Computed values

[r²SCAN+U] CoTcF6 in R-3: net magnetic moment μ = 0.00 μB/atom